First-principles data

When the Mo<sub>Nb</sub> defect in Nb1 Sb1 Te4 (P2/m, #10) (1 out of 4) is calculated with PBEsol, the ΔE<sub>sub</sub> is 0.99 eV. When the Cd<sub>Al</sub> defect in Al1 As1 Ga1 N1 (P3m1, #156) (at a (0001) biaxial strain of -1% (ordered structure's axes), site fraction 1/9) is calculated with PBEsol (remark: doubtful), the ΔE<sub>sub</sub> is 1.92 eV. When Se substituting for Cl in SiPCl (P1) (1 in 10) is calculated with revPBE+D3(BJ) (remark: doubtful: it includes the strain energy of another functional's geometry), the ΔE<sub>sub</sub> is 0.86 eV. We ran PBE on the Sn<sub>Ti</sub> defect (site 2 of 2) in H3 Ti2 Zr1 (Pm, #6) (1 out of 8) and found that its ΔE<sub>sub</sub> is -0.35 eV.